First-principles data

Calculations on C3 Ca2 Mg1 O9 (space group P31c) with r2SCAN meta-GGA yield a ρ of 2.80 g/cm^3, an energy relative to competing phases of 12 meV atom⁻¹ and a cohesive energy E_c of 5.97 eV per atom.
Calculations on B1 Nd1 O3 (space group R-3c) with r2SCAN meta-GGA yield a ρ of 5.07 g/cm^3.
Calculations on B1 Be1 C1 Hf1 (space group P-3m1) with r2SCAN meta-GGA yield a ρ of 9.23 g/cm^3, an energy relative to competing phases of 79 meV atom⁻¹, a cohesive energy E_c of 6.69 eV per atom and an electronic density of states at the Fermi level N(E_F) of 0.22 per eV per atom.
With r2SCAN meta-GGA, we obtain for cubic CdS (space group F-43m) a ρ of 4.72 g/cm^3, an energy relative to competing phases of -414 meV atom⁻¹ and a cohesive energy E_c of 2.82 eV per atom. In the lab, CdS (F-43m) shows a density of 4.82 g/cm³ (cubic). In the lab, CdS (P63mc) shows a cohesive energy of 132 kcal/mol.
With r²SCAN+U, we obtain for Mn1 O8 Sr3 V2 (space group P21) a ρ of 5.11 g/cm^3 and an energy relative to competing phases of 30 meV atom⁻¹.
With r2SCAN meta-GGA, we obtain for B2 O6 Rb3 Sc1 (space group Fd-3m) a ρ of 3.04 g/cm^3, an energy relative to competing phases of 45 meV atom⁻¹ and a cohesive energy E_c of 5.55 eV per atom.
Calculations on Ba1 Ce1 N2 (space group P63/mmc) with r2SCAN meta-GGA yield a ρ of 6.88 g/cm^3, an energy relative to competing phases of -92 meV atom⁻¹ and a cohesive energy E_c of 5.17 eV per atom.
Calculations on Pt4SeS3 (space group I-42m) with r2SCAN meta-GGA yield a ρ of 10.23 g/cm^3, an energy relative to competing phases of 21 meV atom⁻¹ and a cohesive energy E_c of 4.75 eV per atom.
With r²SCAN+rVV10, we obtain for 1T-SnSe2 (space group P-3m1) a ρ of 5.82 g/cm^3, an energy relative to competing phases of -67 meV atom⁻¹ and a cohesive energy E_c of 3.40 eV per atom. In experiments on it, the density is 6.01 g/cm³ (trigonal) and the cohesive energy is 3.03 eV per atom (heats of formation).
With r²SCAN+rVV10, we obtain for Te8 Th1 W6 (space group R-3) a ρ of 10.47 g/cm^3 and a cohesive energy E_c of 5.31 eV per atom.
With r²SCAN+rVV10, we obtain for Nb2 Sb1 Ti1 (space group P42/mmc) a ρ of 8.19 g/cm^3, an energy relative to competing phases of 27 meV atom⁻¹, a cohesive energy E_c of 5.70 eV per atom and an electronic density of states at the Fermi level N(E_F) of 0.99 per eV per atom.
Calculations on C6 Sc1 V5 (space group C2/m) with r2SCAN meta-GGA yield a ρ of 5.49 g/cm^3, an energy relative to competing phases of 87 meV atom⁻¹, a cohesive energy E_c of 6.62 eV per atom and an electronic density of states at the Fermi level N(E_F) of 0.44 per eV per atom.
Calculations on HgMnO3 (space group R-3c) with r2SCAN meta-GGA yield a ρ of 9.53 g/cm^3, an energy relative to competing phases of 135 meV atom⁻¹ and a cohesive energy E_c of 3.67 eV per atom.
Calculations on Br2 Cl2 Mg1 Na1 Rb1 (space group Pmc21) with r2SCAN meta-GGA yield a ρ of 3.17 g/cm^3, an energy relative to competing phases of 39 meV atom⁻¹ and a cohesive energy E_c of 3.24 eV per atom.
With r²SCAN+rVV10, we obtain for Ba1 Pt1 Se3 (space group P63/mmc) a ρ of 7.18 g/cm^3, an energy relative to competing phases of 121 meV atom⁻¹ and a cohesive energy E_c of 4.39 eV per atom.
With r²SCAN+rVV10, we obtain for Bi3 Na1 S5 (space group P-1) a ρ of 5.74 g/cm^3, an energy relative to competing phases of 26 meV atom⁻¹ and a cohesive energy E_c of 3.31 eV per atom.
With r2SCAN meta-GGA, we obtain for B5 Co3 Ru1 (space group P-1) a ρ of 7.68 g/cm^3, an energy relative to competing phases of 158 meV atom⁻¹, a cohesive energy E_c of 5.85 eV per atom and an electronic density of states at the Fermi level N(E_F) of 0.39 per eV per atom.
With r2SCAN meta-GGA, we obtain for F2 N1 Nb1 (space group Pmc21) a ρ of 3.76 g/cm^3 and a cohesive energy E_c of 5.63 eV per atom.
Calculations on Nb2 Ni1 O6 (space group P42/mnm) with r²SCAN+U yield a ρ of 5.55 g/cm^3 and an energy relative to competing phases of 30 meV atom⁻¹.
Calculations on Ag1 Al2 O4 Pt1 (space group P2/m) with r2SCAN meta-GGA yield a ρ of 8.15 g/cm^3, an energy relative to competing phases of 52 meV atom⁻¹, a cohesive energy E_c of 5.53 eV per atom and an electronic density of states at the Fermi level N(E_F) of 0.18 per eV per atom.
Calculations on Sn3Ge4Si (space group Pmn21) with r²SCAN+rVV10 yield a ρ of 5.33 g/cm^3, an energy relative to competing phases of 49 meV atom⁻¹ and a cohesive energy E_c of 3.88 eV per atom.
With r2SCAN meta-GGA, we obtain for Hf3GeO8 (space group I-42m) a ρ of 9.42 g/cm^3, an energy relative to competing phases of 12 meV atom⁻¹ and a cohesive energy E_c of 7.11 eV per atom.
Calculations on Ba1 Pb2 (space group Pnma) with r2SCAN meta-GGA yield a ρ of 7.87 g/cm^3, an energy relative to competing phases of 28 meV atom⁻¹ and a cohesive energy E_c of 3.18 eV per atom.
With r2SCAN meta-GGA, we obtain for L10 NiPd a ρ of 10.62 g/cm^3, an energy relative to competing phases of 51 meV atom⁻¹, a cohesive energy E_c of 4.33 eV per atom and an electronic density of states at the Fermi level N(E_F) of 1.29 per eV per atom.
With r²SCAN+rVV10, we obtain for Mg1 Si1 Te3 (space group R-3) a ρ of 4.86 g/cm^3, an energy relative to competing phases of 103 meV atom⁻¹, a cohesive energy E_c of 3.19 eV per atom and an electronic density of states at the Fermi level N(E_F) of 0.80 per eV per atom.
Calculations on Cs1 Rb1 Si1 Sn1 Te4 (space group P21/c) with r²SCAN+rVV10 yield a ρ of 4.69 g/cm^3, an energy relative to competing phases of -3 meV atom⁻¹ and a cohesive energy E_c of 3.19 eV per atom.
With r2SCAN meta-GGA, we obtain for Be1 Ir2 Pt6 Si3 (space group R3m) a ρ of 15.51 g/cm^3, an energy relative to competing phases of 8 meV atom⁻¹, a cohesive energy E_c of 6.23 eV per atom and an electronic density of states at the Fermi level N(E_F) of 0.29 per eV per atom.
Calculations on O5 V1 W1 (space group P4/nmm) with r²SCAN+U yield a ρ of 5.76 g/cm^3 and an electronic density of states at the Fermi level N(E_F) of 0.325 per eV per atom.
Calculations on B1 O3 P1 Sr3 (space group P63/mmc) with r2SCAN meta-GGA yield a ρ of 3.83 g/cm^3, an energy relative to competing phases of -44 meV atom⁻¹ and a cohesive energy E_c of 5.51 eV per atom.
With r2SCAN meta-GGA, we obtain for Li1 Mo1 N2 (space group R3m) a ρ of 5.62 g/cm^3, an energy relative to competing phases of 133 meV atom⁻¹ and an electronic density of states at the Fermi level N(E_F) of 0.59 per eV per atom.
Calculations on Ni2Pt (space group Immm) with r2SCAN meta-GGA yield a ρ of 14.04 g/cm^3, an energy relative to competing phases of 15 meV atom⁻¹, a cohesive energy E_c of 5.06 eV per atom and an electronic density of states at the Fermi level N(E_F) of 1.11 per eV per atom.
Calculations on As1 K1 P2 S6 (space group P1) with r2SCAN meta-GGA yield a ρ of 2.21 g/cm^3 and a cohesive energy E_c of 3.30 eV per atom.